Calculated properties

amorphous In-Ga-O with In:Ga = 2:1, O atom (neighbours Ga at 2.04 Å (which has 5 O), In at 2.25 Å (6 O), In at 2.28 Å (6 O), In at 2.32 Å (6 O)), pristine structure from quench run 6, 1 eV line broadening, absolute energy scale set by the measured peak of ZnO by r2SCAN with half a core hole (remark: such values missed their lab check; a learned potential made the glass) → onset of the O K-edge absorption (where the cross-section reaches 0.25 Mb) 531.34 eV, centroid of the O K-edge absorption (over 528 to 548 eV) 538.17 eV, peak energy of the O K-edge absorption (1st of 2 peaks) 533.7 eV, peak energy of the O K-edge absorption (2nd of 2 peaks) 538.2 eV
amorphous InGaZnO4 with a low mass density of 5.24 g cm⁻³, O atom (neighbours Zn at 1.87 Å (which has 4 O), In at 2.00 Å (4 O), In at 2.16 Å (6 O)), pristine structure from quench run 7, 1 eV line broadening, absolute energy scale set by the measured peak of ZnO by r2SCAN with a full core hole (remark: such values missed their lab check; a learned potential made the glass) → onset of the O K-edge absorption (where the cross-section reaches 0.25 Mb) 530.80 eV, centroid of the O K-edge absorption (over 528 to 548 eV) 538.52 eV, peak energy of the O K-edge absorption (1st of 4 peaks) 531.7 eV, peak energy of the O K-edge absorption (2nd of 4 peaks) 534.9 eV, peak energy of the O K-edge absorption (3rd of 4 peaks) 538.4 eV, peak energy of the O K-edge absorption (4th of 4 peaks) 545.5 eV
amorphous Ga-Zn-O with Ga:Zn = 2:1, O atom (neighbours Ga at 1.83 Å (which has 4 O), Ga at 1.87 Å (5 O), Zn at 1.98 Å (4 O)), pristine structure from quench run 3, 1 eV line broadening, absolute energy scale set by the measured peak of ZnO by r2SCAN with half a core hole (remark: such values missed their lab check; a learned potential made the glass) → onset of the O K-edge absorption (where the cross-section reaches 0.25 Mb) 532.89 eV, centroid of the O K-edge absorption (over 528 to 548 eV) 539.22 eV, peak energy of the O K-edge absorption (1st of 3 peaks) 535.0 eV, peak energy of the O K-edge absorption (2nd of 3 peaks) 538.1 eV, peak energy of the O K-edge absorption (3rd of 3 peaks) 544.9 eV
amorphous Ga-Zn-O with Ga:Zn = 1:1, O atom (neighbours Ga at 1.91 Å (which has 4 O), Ga at 1.92 Å (4 O), Ga at 1.98 Å (4 O); 2.19 Å from the defect) at an O vacancy (charge +2; the missing O was bonded to 3 Ga; nearest metals Ga at 1.8 Å, Ga at 1.8 Å, Ga at 2.3 Å, Zn at 3.3 Å and Zn at 3.4 Å), convolved with a 1 eV broadening function, energies calibrated on the observed peak of ZnO by r2SCAN with a full core hole (remark: such values missed their lab check; a learned potential made the glass; includes a lasting rearrangement of the glass) → onset of the O K-edge absorption (where the cross-section reaches 0.25 Mb) 532.86 eV, centroid of the O K-edge absorption (over 528 to 548 eV) 538.44 eV, peak energy of the O K-edge absorption (1st of 2 peaks) 534.3 eV, peak energy of the O K-edge absorption (2nd of 2 peaks) 536.6 eV
a-InGaZnO (In:Ga:Zn = 2:3:1), O atom (neighbours Ga at 1.90 Å (which has 5 O), Ga at 2.01 Å (5 O), In at 2.17 Å (6 O), Ga at 2.19 Å (5 O); 2.4 Å from the defect) at an O vacancy (charge +2; the missing O was bonded to 1 In and 2 Ga; nearest metals In at 2.1 Å, Ga at 2.3 Å, Ga at 2.5 Å, Ga at 2.6 Å and Ga at 3.5 Å), convolved with a 1 eV broadening function, energies calibrated on the observed peak of ZnO by r2SCAN with a full core hole (remark: such values missed their lab check; a learned potential made the glass) → onset of the O K-edge absorption (where the cross-section reaches 0.25 Mb) 532.34 eV, centroid of the O K-edge absorption (over 528 to 548 eV) 538.72 eV, peak energy of the O K-edge absorption (1st of 2 peaks) 534.8 eV, peak energy of the O K-edge absorption (2nd of 2 peaks) 540.8 eV
amorphous In-Zn-O with In:Zn = 5:1, O atom (neighbours In at 2.17 Å (which has 5 O), In at 2.19 Å (6 O), In at 2.26 Å (5 O), In at 2.28 Å (5 O)), pristine structure from quench run 1, 1 eV line broadening, absolute energy scale set by the measured peak of ZnO by r2SCAN with a full core hole (remark: such values missed their lab check; a learned potential made the glass) → onset of the O K-edge absorption (where the cross-section reaches 0.25 Mb) 531.34 eV, centroid of the O K-edge absorption (over 528 to 548 eV) 538.15 eV, peak energy of the O K-edge absorption (1st of 4 peaks) 532.8 eV, peak energy of the O K-edge absorption (2nd of 4 peaks) 537.0 eV, peak energy of the O K-edge absorption (3rd of 4 peaks) 539.7 eV, peak energy of the O K-edge absorption (4th of 4 peaks) 543.5 eV
a-InGaZnO (In:Ga:Zn = 1:4:1), O atom (neighbours Ga at 1.90 Å (which has 4 O), Ga at 1.99 Å (5 O), In at 2.14 Å (6 O), In at 2.60 Å (5 O); 2.51 Å from the defect) at an O vacancy (charge 0; the missing O was bonded to 1 In and 2 Ga; nearest metals Ga at 1.3 Å, In at 1.9 Å, Ga at 2.0 Å, Zn at 3.3 Å and Ga at 3.4 Å), convolved with a 1 eV broadening function, energies calibrated on the observed peak of ZnO by r2SCAN with half a core hole (remark: such values missed their lab check; a learned potential made the glass) → onset of the O K-edge absorption (where the cross-section reaches 0.25 Mb) 531.46 eV, centroid of the O K-edge absorption (over 528 to 548 eV) 538.80 eV, peak energy of the O K-edge absorption (1st of 3 peaks) 534.1 eV, peak energy of the O K-edge absorption (2nd of 3 peaks) 537.2 eV, peak energy of the O K-edge absorption (3rd of 3 peaks) 542.1 eV